Simulation summary

Q: What does LDA give for S-site As (As_S) (site 5 of 7) in HfSn3S7Se (Cm, no. 8) (1-in-14 replacement)?
A: The calculated energy gap between occupied and unoccupied states is 0.000 eV.

Q: What does r2SCAN give for O-site F (F_O) (site 2 of 4) in Ba2CoSi2O7 (C2/c, no. 15) (1-in-28 replacement)?
A: The calculated energy gap between occupied and unoccupied states is 0.571 eV.

Task: estimate the HLE16 result for Co substituting for V in Ni3V2O8 (Cmce) (1 in 4).
Answer: calculated energy gap between occupied and unoccupied states 0.034 eV

Q: What does HSE06 give for a neutral missing Ga atom (v_Ga) (site 4 of 5) in In2Ga5Sb7 (R3m, no. 160) (42-atom supercell) (remark: doubtful: the moment doesn't fit the electron count, so bands are partly filled on this k-mesh)?
A: The calculated energy gap between occupied and unoccupied states is 0.000 eV, the net spin magnetisation per cell is 0.500 μ_B and the largest atomic spin magnetic moment is 0.072 μ_B.

Q: What does r2SCAN give for Bi-site Si (Si_Bi) in SrZnBiF (P4/nmm, no. 129) (1-in-8 replacement)?
A: The calculated energy gap between occupied and unoccupied states is 0.000 eV.

Task: estimate the r2SCAN result for C substituting for N (site 5 of 6) in GaAl5N6 (P3m1) (16.7% C).
Answer: calculated energy gap between occupied and unoccupied states 0.000 eV

Q: What does TPSSh give for Cl-site Se (Se_Cl) in LiBaInCl6 (P312, no. 149) (16.7% Se substitution)?
A: The calculated energy gap between occupied and unoccupied states is 1.797 eV, the net spin magnetisation per cell is 1 μ_B and the largest atomic spin magnetic moment is 0.512 μ_B.

Q: What does sX-LDA give for Se-site Bi (Bi_Se) in CsGaSe2 (C2/c, no. 15) (1-in-16 replacement)?
A: The calculated energy gap between occupied and unoccupied states is 1.059 eV, the net spin magnetisation per cell is 1 μ_B and the largest atomic spin magnetic moment is 0.436 μ_B.

Q: What does r2SCAN+rVV10 give for W-site Sc (Sc_W) (site 1 of 3) in W3MoS5Te3 (P3m1, no. 156) (1-in-9 replacement) (remark: doubtful: the moment doesn't fit the electron count, so bands are partly filled on this k-mesh)?
A: The calculated energy gap between occupied and unoccupied states is 0.000 eV.

Task: estimate the LDA result for a neutral missing Mg atom (v_Mg) (8-fold site) in MgCuAs (Pnma, no. 62) (48-atom supercell).
Answer: calculated energy gap between occupied and unoccupied states 0.000 eV

Task: estimate the HSE06 result for Se-site Br (Br_Se) (4-fold site) in CaCr2Se4 (P2/m, no. 10) (1-in-16 replacement).
Answer: calculated energy gap between occupied and unoccupied states 0.547 eV, net spin magnetisation per cell 25 μ_B and largest atomic spin magnetic moment 3.659 μ_B

Task: estimate the HSE06 result for Pb-site Ga (Ga_Pb) in CsPbBr3 (R-3c, no. 167) (1-in-6 replacement).
Answer: calculated energy gap between occupied and unoccupied states 0.000 eV

Q: What does BEEF-vdW give for O-site P (P_O) (4-fold site) in perovskite YGaO3 (Pnma, no. 62) (1-in-24 replacement)?
A: The calculated energy gap between occupied and unoccupied states is 0.982 eV.

Task: estimate the PBEsol result for a neutral missing N atom (v_N) (next to 2 In, 2 Sc and 2 Y) in YSc4In3N8 (C2/m, no. 12) (32-atom supercell).
Answer: calculated energy gap between occupied and unoccupied states 0.000 eV

Q: What does HSE06 give for S substituting for As (site 6 of 6) in AlBAs2 (P1) (1 in 24)?
A: The calculated energy gap between occupied and unoccupied states is 0.688 eV, the net spin magnetisation per cell is 1 μ_B and the largest atomic spin magnetic moment is 0.302 μ_B.

Q: What does LDA give for As-site Ir (Ir_As) in orthorhombic Cu3AsS4 (1-in-4 replacement)?
A: The calculated energy gap between occupied and unoccupied states is 0.082 eV.

Q: What does HSE12s give for Rb substituting for K (next to 4 K, 3 Mg and 4 Sn) in K4MgCdSn2 (P-6m2) (1 in 16)?
A: The calculated energy gap between occupied and unoccupied states is 0.000 eV.

Q: What does N12 give for β-PbO2 (P42/mnm)?
A: The calculated energy gap between occupied and unoccupied states is 0.000 eV.

Task: estimate the HISS result for La-site vanadium in rhombohedral perovskite LaAlO3 (1-in-8 replacement).
Answer: calculated energy gap between occupied and unoccupied states 5.475 eV, net spin magnetisation per cell 2 μ_B and largest atomic spin magnetic moment 1.666 μ_B

Q: What does HSE06 give for Li-site Mg (Mg_Li) in LiLuNiGe (F-43m, no. 216) (1-in-8 replacement)?
A: The calculated energy gap between occupied and unoccupied states is 0.000 eV.

Task: estimate the TM result for Bi substituting for Sn in CdSnPSb (P1) (1 in 10).
Answer: calculated energy gap between occupied and unoccupied states 0.000 eV

Q: What does HSE06 give for MgSn4Te5 (C2/m, no. 12)?
A: The calculated energy gap between occupied and unoccupied states is 0.132 eV.

Q: What does HSE06 give for Se-site Cl (Cl_Se) (4-fold site) in CaY2Se4 (Imma, no. 74) (1-in-32 replacement)?
A: The calculated energy gap between occupied and unoccupied states is 0.000 eV.

Task: estimate the PBEsol result for Te-site Sb (Sb_Te) (next to 2 Cu) in YCuTe2 (P2/m, no. 10) (1-in-16 replacement).
Answer: calculated energy gap between occupied and unoccupied states 0.000 eV